First-principles data

- lutetium platinum phosphide LuPtP (P-6m2), (11-20) face, slab thickness = 6.1 Å: HSE12s+SOC DOS within ~0.2 eV of EF 0.239 states/eV per atom